DFT results

La2Ru (I4/mmm)
functional: r²SCAN+rVV10
shear modulus: 9 GPa
Young's modulus: 25 GPa

AgPtO2 (Pmmm)
functional: DFT-r2SCAN
shear modulus: 19 GPa
Young's modulus: 55 GPa